Simulation summary

HSE gives interstitial O near the interface of amorphous Al2O3 on amorphous InGaZn4O7 (6.7 Å into the amorphous InGaZn4O7 from interface 1, bonded to 2 O at charge +2, bonded to 1 Ga + 1 In + 2 Zn at charge -2) (remark: one site in one model; a metastable level; the glass itself may hold the carrier; this method missed its lab check) a thermodynamic transition level ε(+2/+1) relative to the valence band maximum of amorphous InGaZn4O7 of 0.91 eV, a (+2/+1) charge transition level below the CBM of amorphous InGaZn4O7 of 1.56 eV, a thermodynamic transition level ε(+2/+1) relative to the valence band maximum of amorphous Al2O3 of 0.58 eV, a (+2/+1) charge transition level below the CBM of amorphous Al2O3 of 4.86 eV, a thermodynamic transition level ε(+1/0) relative to the valence band maximum of amorphous InGaZn4O7 of 0.84 eV and a (+1/0) charge transition level below the CBM of amorphous InGaZn4O7 of 1.63 eV.
HISS gives C substituting for O near the a-HfO2/a-InGaZn4O7 interface (depth in a-InGaZn4O7 = 6.2 Å, relative to interface 1) (remark: one site in one model; one charge is only metastable; includes a wider rearrangement of the stack; an unsure charge correction; the same calculation in HSE06 missed its lab check) a thermodynamic transition level ε(+6/+5) relative to the valence band maximum of amorphous InGaZn4O7 of 5.45 eV.